Simulation summary

| Compound | Symmetry | Case | Method | Remark | ⁷Li isotropic hyperfine coupling constant [MHz] | ⁷Li dipolar hyperfine coupling T (A∥ = a_iso + 2T) [MHz] | ⁷Li quadrupolar coupling constant C_Q [MHz] | Local spin population from Voronoi analysis [electrons] |
|---|---|---|---|---|---|---|---|---|
| monoclinic Ga2O3 | - | F–Li complex (F(O)–Li(Ga)), charge 0, spin 1/2, on the Ga site with 4 O at a mean 1.84 Å and the O site with 3 Ga at a mean 1.91 Å, about C1 symmetry, nucleus: Li with 3 O at 1.82 to 1.95 Å and 1 F at 1.93 Å, part of the defect, 1.95 Å from the atom with the most spin | PBEsol on HSE06 geometries | - | -2.07 | 2.00 | 0.15 | -0.002 |
| diamond (C) | - | substitutional Li impurity, charge +1, spin 1, about C3v symmetry, nucleus: Li with 10 C at 1.73 to 2.43 Å, part of the defect, 1.73 Å from the atom with the most spin | DD-PBE0 on HSE06 geometries | may be spin-contaminated | 63.0 | -6.21 | -0.10 | 0.214 |
| AlN | - | Li–Li complex (Li(Al)–Li(Al)), charge -1, spin 1/2, about C1 symmetry, nucleus: Li with 3 N at 1.93 to 1.96 Å, part of the defect, 3.1 Å from the atom with the most spin | PBEsol on HSE06 geometries | the ground state is unsure | -0.22 | 0.69 | -0.44 | 0.005 |
| wurtzite ZnO | P63mc | Cu on Zn's site next to interstitial Li, charge +1, spin 1/2, about C1 symmetry, nucleus: Li with 3 O at 1.87 to 1.97 Å, 1 Cu at 2.41 Å and 5 Zn at 2.41 to 2.54 Å, part of the defect, 2.41 Å from the atom with the most spin | DD-PBE0 on HSE06 geometries | - | -1.02 | 1.63 | -0.16 | -0.003 |